Computed values

r2SCAN run on Rh(111)/Si-terminated 3C-SiC(111) coincidence interface containing Co, most stable site, one solute atom per 0.75 nm², matched at 4:3 surface cells, rotated by 30°, SiC strained by 0.7% and 0.7% (remark: an idealized interface, with no sites tried inside the SiC) finished: shortest Co-Rh distance from the solute = 2.62 angstrom, shortest Co-C distance from the solute = 2.73 angstrom, shortest Co-Si distance from the solute = 2.84 angstrom, Co solute charge from Bader analysis = 0.49 e, on-site moment of the Co solute by Hirshfeld population analysis = 2.09 μB, Voronoi volume of the Co solute = 13.9 Å³
r2SCAN run on Co at the coincidence interface of Rh(111) with Ti-terminated TiN(111), most stable site, one solute atom per 1.00 nm², matched at 16:13 surface cells, rotated by 13.9°, TiN strained by -0.4% and -0.4% (remark: an idealized interface, with no sites tried inside the TiN) finished: shortest Co-Rh distance from the solute = 2.61 angstrom, Co solute charge from Bader analysis = 0.47 e, on-site moment of the Co solute by Hirshfeld population analysis = 2.13 μB, Voronoi volume of the Co solute = 13.4 Å³
r2SCAN run on sigma-5 (310)[001] symmetric tilt grain boundary in fcc Rh with Co impurity, most stable site, one solute atom per 0.91 nm² finished: shortest Co-Rh distance from the solute = 2.40 angstrom, Co solute charge from Bader analysis = 0.46 e, on-site moment of the Co solute by Hirshfeld population analysis = 2.13 μB, Voronoi volume of the Co solute = 13.6 Å³